Computed values

Sr3Ca3SeTeS4 in C2, 2 + 2 superlattice | PET-OMat-S (machine-learned potential) | E$_f$: -2.02 eV/atom
MnCrB$_4$ in P6/mmm, #191, SL with (m, n) = (2, 2) | HSE06 (remark: doubtful: it includes the strain energy of another functional's geometry) | E$_f$: -0.14 eV/atom
Ta$_2$Pd$_5$Ir$_5$ in P2/m, #10, SL with (m, n) = (1, 1) | PBEsol | E$_f$: -0.27 eV/atom
TiHfCN in C2/m, #12 | r2SCAN | E$_f$: -1.52 eV/atom
Zr$_2$CoNiGe$_2$ in P2$_1$/c, #14, SL with (m, n) = (2, 2) | HSE06 | E$_f$: -0.72 eV/atom
CdHgP$_4$ in F222, #22 | PET-OMAD-S (machine-learned potential) | E$_f$: -0.04 eV/atom
LiCuAl2Se2S2 in C2, 1 + 1 superlattice | PBEsol | E$_f$: -0.93 eV/atom
Zr$_3$Ta$_3$Al$_2$ in R32, #155 | MACE-MPA-0 (machine-learned potential) | E$_f$: -0.15 eV/atom